Computed values

* S2 Se2 Sn1 Zr1 (space group P-3m1, No. 164): HSE06+D3 theoretical band gap 1.4 eV